When one NH3 molecule on free-standing graphene with a 10-atom vacancy cluster (two fused rings) edged by 8 C-H groups (one H per rim carbon) (TS geometry for crossing the membrane) is calculated with r2SCAN+rVV10, the distance between the center of mass and the sheet midplane is 0.07 Å, the in-plane distance from the molecule's centre of mass to the defect centre is 0.24 Å, the acute angle between the line from the molecule's N to the mean of its H and the sheet's normal is 77 degrees, the atoms-in-molecules (AIM) net charge of the molecule is 0.02 e, the shortest distance from the molecule's H to the sheet's H is 1.71 Å and the nearest N–H distance (N in the molecule, H in the sheet) is 2.33 Å.